Calculated properties

crystal	symmetry	case	functional	remark	result
ordered Sn0.5Ge0.5	P63/mmc, No. 194	-	GFN1-xTB (tight binding)	doubtful: it relaxed to a cell whose proportions differ from the given one's by over 8%	volume 21.4 Å^3/atom
Pb3 S4 Zn1	R-3m, No. 166	pressure: 6 GPa	PBEsol	-	cell length a 3.890 Å; lattice parameter c 38.98 Å; density 7.949 g/cm3; average nearest-neighbour interatomic distance 2.736 Å
C3 Pb1 Si3 Sn1	Pmm2, No. 25	-	PBE	-	density of states N(E) averaged over approximately EF ± 0.2 eV 0.164 states/eV per atom
ordered Ge0.25Si0.75O2	C2, No. 5	(100)-plane biaxial strain: -2.4%, cell clamped out of plane	LDA	-	calculated VBM–CBM gap 4.67 eV